First-principles data

1. Ca2MgGaN3 [Cm, no. 8]: an optimally tuned hybrid (PBE-based) tuned amount of Fock exchange in the short range 19.5 %, spread Ω of the Wannier function used in the optimal tuning 1.79 Å²